When AlGa3N4 in P3m1 is calculated with r2SCAN meta-GGA, the density is 5.447 g cm⁻³, the average nearest-neighbor distance is 1.923 angstrom, the lattice parameter along the a axis is 3.163 angstrom, the c-axis lattice parameter is 10.28 angstrom and the mean Al-site bond distance (CN = 4) is 1.908 angstrom.
We ran PBE+D3(BJ) on Al2SeS in P63mc and found that its density is 2.985 g cm⁻³ and its average nearest-neighbor distance is 2.384 angstrom.
When In3GaTe4 in Pm is calculated with r²SCAN+D3(BJ), the density is 5.571 g cm⁻³, the average nearest-neighbor distance is 2.726 angstrom, the lattice parameter along the a axis is 7.375 angstrom, the lattice parameter b is 4.253 angstrom, the c-axis lattice parameter is 9.123 angstrom and the conventional unit-cell parameter β is 105.6 deg.
When NbS2F in Amm2 is calculated with GGA-PBEsol, the density is 3.070 g cm⁻³, the average nearest-neighbor distance is 2.142 angstrom, the lattice parameter along the a axis is 4.086 angstrom, the lattice parameter b is 9.410 angstrom, the c-axis lattice parameter is 9.905 angstrom and the mean S-site bond distance (CN = 2) is 2.355 angstrom.